Simulation summary

Fe3Ga4Ru in P4/mmm, tetragonal / vdW-DF2 / ΔEf: 0.10 eV per atom
YNiCuZn in R3m, -1% uniaxial strain along [11-20] / optB88-vdW / density of states N(E) averaged over approximately EF ± 0.2 eV: 0.568 states/eV per atom / mean Fermi speed: 5.124 10⁵ m/s
hexagonal molybdenum monophosphide / v2-sregTM / density of states N(E) averaged over approximately EF ± 0.2 eV: 0.401 states/eV per atom / mean Fermi speed: 6.046 10⁵ m/s
RhCoNi2Pt2 in P1, on the lattice of RhCoNi2Ag2 / HSE06 / theoretical band gap: 0.00 eV